| compound | system | functional | remark | ¹⁷O quadrupolar coupling constant C_Q [MHz] | ηQ |
|---|---|---|---|---|---|
| a-InGaZnO4 obtained at a quenching rate of 270 K ps⁻¹ | O atom (bonded to 2 In and 1 Ga at 1.84 to 2.17 Å), defect-free, quenched sample 1 | r²SCAN | such values missed their lab check; a learned potential made the glass | 6.17 | 0.34 |